{"compound": "BaCaZn", "space_group": "C2/m", "system": "(010) surface, film thickness 8.9 Å", "method": "hybrid DFT (HSE06)", "computed E_gap [eV]": 0.00}
{"compound": "Al3B2P5", "space_group": "Imm2", "method": "DFT (r2SCAN)", "Voigt–Reuss–Hill shear modulus [GPa]": 74.03, "VRH Young's modulus [GPa]": 180.8, "Poisson's ratio νH in the Hill approximation": 0.221, "theoretical Vickers hardness (Hv, empirical model) [GPa]": 11.18, "aggregate compressional wave velocity VP [km/s]": 8.972, "aggregate shear-wave velocity VS [km/s]": 5.368}
{"compound": "CaIr2ScTa", "space_group": "I-4m2", "system": "(100) surface, film thickness 8.7 Å", "method": "HSE12s", "work function Φ [eV]": 3.41}
{"compound": "As3Hf4Mg4Sb", "space_group": "Amm2", "method": "PET-OMat-S (machine-learned potential)", "ΔHf [eV atom⁻¹]": -0.49}
{"compound": "Hf2AsP", "space_group": "R-3m", "system": "(10-10) surface, 5.3 Å film", "method": "DFT (r2SCAN)", "electronic density of states near the Fermi level (within about 0.2 eV) [states/eV per atom]": 0.628}
{"compound": "Al2GaRu3", "space_group": "Cmmm", "system": "(010) surface, film thickness 6.3 Å", "method": "DFT (r2SCAN)", "electronic density of states near the Fermi level (within about 0.2 eV) [states/eV per atom]": 0.869}
{"compound": "N6TiVW4", "space_group": "Pm", "method": "DFT (LDA)", "electronic density of states near the Fermi level (within about 0.4 eV) [states/eV per atom]": 0.426}
{"compound": "Bi4Pt2Rh", "space_group": "C2/m", "system": "neutral Bi monovacancy (5-fold site), supercell of 28 atoms", "method": "DFT-PBEsol", "electronic density of states near the Fermi level (within about 0.4 eV) [states/eV per atom]": 0.519}
{"compound": "Bi3In3S8", "space_group": "R-3m", "method": "DFT-PBEsol", "volume [Å^3/atom]": 26.3}
{"compound": "Be12Fe", "space_group": "I4/mmm", "system": "Ti-on-Fe substitution, 1 out of 4", "method": "mTASK", "electronic density of states near the Fermi level (within about 0.4 eV) [states/eV per atom]": 0.149, "spin polarization P close to the Fermi level [%]": -6.78, "net spin magnetisation per cell [μB]": 6.663, "largest local magnetic moment (spin contribution) [μB]": 2.601}
{"compound": "Rb2CaSn2Se4", "space_group": "C2/m", "method": "DFT (LDA)", "computed E_gap [eV]": 0.65}
{"compound": "NbPd8", "space_group": "I4/mmm", "method": "PET-OMAD-S (machine-learned potential)", "K0 [GPa]": 198}
{"compound": "BrClCo2Te2", "space_group": "Pmm2", "system": "nanosheet, 1L", "method": "DFT (LDA)", "remark": "doubtful", "work function Φ [eV]": 6.22}
{"compound": "zinc oxide", "space_group": "P3m1", "system": "Ag-on-Zn substitution, 1 out of 18", "method": "DFT (r2SCAN)", "lattice parameter a [Å]": 3.252, "lattice constant c [Å]": 5.271, "mean distance between the dopant and its 4 nearest neighbours [Å]": 2.217, "change in cell volume per atom [%]": 1.559}
{"compound": "HfSe8Zr3", "space_group": "R-3m", "system": "neutral Li in an interstitial position, 24-atom supercell, referenced to the pure elements", "method": "r²SCAN+rVV10", "remark": "doubtful: it includes the strain energy of another functional's geometry", "E_f [eV]": -1.87}
{"compound": "MnO6SrTe", "space_group": "P312", "system": "neutral native Sr interstitial, 27-atom supercell, referenced to the pure elements", "method": "hybrid DFT (HSE06)", "E_f [eV]": -3.10}